{"compound": "B4AlSb3As2", "space_group": "Imm2", "system": "uniaxially strained by +0.75% along [001]", "method": "PBEsol", "density of states within about 0.2 eV of the Fermi level [states/eV per atom]": 0.091, "energy relative to the unstrained cell [meV/atom]": 0.394, "uniaxial stress, positive in tension [GPa]": 0.966}